DFT results

B3LYP-D4/C-PCM run on second transition state in the aqueous cleavage of the B-N bond of B(NH2)2-NHB(NH2)2 (a cluster model of boron nitride) by OH⁻, 3 further explicit waters, etchant at 1 mol/L, associative path; at this point: H transfer finished: B–N_LG distance (LG: leaving group) = 1.596 angstrom, magnitude of the imaginary wavenumber = 1075 cm⁻¹